Computed values

| compound | space group | case | method | remark | result |
|---|---|---|---|---|---|
| an extra Al atom in phosphosilicate glass with one P to eight Si | - | charge 0, mean over cells | HSE06 on r2SCAN geometries | not checked against measurements; the glass is a bond-switching model; a saddle is unconfirmed; charge or spin leaves the guest in some cells; a lower path may be missing | barrier to migrate 10 Å from its lowest site 6.17 eV |
| bare m-ZrO2(-111) surface | - | Cl atom (bonded to 2 Zr of the surface) of the adsorbed product of the step MoO2Cl2 → MoO2Cl* + Cl*, adsorbate coverage of 0.75 per nm² | r2SCAN ΔSCF on r2SCAN+rVV10 geometries | its lab check passed, but had no case like this; the product may have lower forms | core-level Cl 2p3/2 binding energy (from the vacuum level of the adsorbate-free surface, calibrated to one measured line) 203.23 eV |
| HfC | Fm-3m | H trapped at a vacancy of Hf, H next to 5 Hf, host C displaced off the lattice sites, including the vacancy's formation, H taken from H2 gas, removed Hf referred to the pure element | PBEsol on rescaled r2SCAN geometries | not checked against measurements | solution energy (without zero-point energy) 7.79 eV; solution energy (with zero-point energy from r2SCAN) 7.81 eV |
| Cp–SiI2 bond cleavage in adsorbed cyclo[CH(SiI2)CHCHCHCH] on Si-terminated tetragonal MoSi2(112) (both fragments adsorbed) | - | - | harmonic transition-state theory on RPBE//rev-vdW-DF2 | the surface itself rearranges; a pose with a barely broken bond is lower | log10 of the backward rate constant in s⁻¹ (300 °C, per site at unit coverages) 6.5 |
| Hf0.5Zr0.5O2 in the monoclinic P21/c phase with cation-site fractions of 12.5% Al and 6.25% Ge and a compensating O-site vacancy fraction of 3.12% | - | fully relaxed, single Hf13Zr13Al4Ge2O62 SQS | r2SCAN+rVV10 | - | mean static permittivity (at fixed strain) 19.0; lowest principal static permittivity (at fixed strain) 16.8; middle principal static permittivity (at fixed strain) 18.9; highest principal static permittivity (at fixed strain) 21.3 |
| the 180° domain wall on (10-10) in wurtzite SiC | - | the zigzag inversion boundary IDB*, at +2% biaxial strain across the polar axis | LDA on r2SCAN+rVV10 geometries | not checked against measurements | wall energy 444.7 mJ/m²; barrier for the whole wall to move one step 869.1 mJ/m² |
| pseudomorphic ruthenium on niobium (110) | - | - | r2SCAN+rVV10 | this method missed its lab check on wetting | energy per atom to add monolayer 1 from the unstrained bulk metal (negative if it wets) 0.09 eV; energy per atom to add monolayer 2 from the unstrained bulk metal 0.81 eV; energy per atom to add monolayer 3 from the unstrained bulk metal 0.42 eV; change in surface energy from the first monolayer, against the bulk metal 0.18 J/m²; binding energy per atom of the first monolayer against free atoms (positive if bound) 6.58 eV; energy per atom to bury the first monolayer under the substrate's top layer -0.14 eV |
| one excess H2O in molecular or dissociated (2 OH) form in a-InGaZnO4 with its density lowered to 5.24 g/cm³ | - | charge 0, as two hydroxyls, with O bonded to In at 2.06 Å, In at 2.09 Å, and O bonded to Zn at 2.02 Å, In at 2.33 Å, In at 2.38 Å | r²SCAN | a learned potential made the glass | highest harmonic wavenumber of the defect's atoms, with the host held 3759 cm-1; mean Bader charge of that O -1.27 e |
| α-cristobalite SiO2(101) with 2.4 OSiMe3 and 2.4 OH per nm² | - | recoil ejection of CH3 from the surface, kick along the outward normal to the group CH3 as a whole, which has 1 C-Si bond to the surface and whose C lies 1.00 Å below the highest atom, 1.63 nm² cell at 0 K, one trajectory after a recoil of 5.055 eV | r2SCAN molecular dynamics | - | largest displacement in the slab (as the CH3 comes clear) 1.13 Å |
| bare Rh(111) | - | P atom (bonded to 3 Rh of the surface) of reacted PCl3 (split into P (on Rh) and 3 × Cl (on Rh)), coverage 1.01 per nm² | r2SCAN ΔSCF on r2SCAN+rVV10 geometries | not checked against measurements; other products may be lower | core-level P 2p3/2 binding-energy shift (relative to P bonded to 3 Cl in gaseous PCl3, after adding the adsorbate-free surface's work function) -6.22 eV; initial-state part of the P 2p3/2 shift (relative to P bonded to 3 Cl in gaseous PCl3, after adding the adsorbate-free surface's work function) -2.36 eV; final-state (screening) part of the P 2p3/2 shift (relative to P bonded to 3 Cl in gaseous PCl3, after adding the adsorbate-free surface's work function) -3.86 eV |
| bare Mo(110) | - | surface Mo atom (bonded to 10 Mo, and to O and Si of the adsorbate; 0.1 Å above the adsorbate-free surface's top heavy atom) beside intact adsorbed Si(OEt)4, coverage 0.89 per nm² | r2SCAN+rVV10 | partly dissociated, with a bond stretched by over 18% | shortest bond length Mo-Mo 2.69 Å; longest bond length Mo-Mo 3.21 Å; bond length Mo-O (to the adsorbate) 2.38 Å; bond length Mo-Si (to the adsorbate) 2.58 Å |
| O diffusion along the coincidence interface of Cu(111) with bcc Ta(110) | - | 14:10 coincidence cell, rotation angle 10.2°, Ta strained by 3.1% and -2.7% | RPBE | the same calculation in r2SCAN missed its lab check; an idealized interface | segregation energy from its most stable site in bulk Cu (negative if bound) -4.00 eV |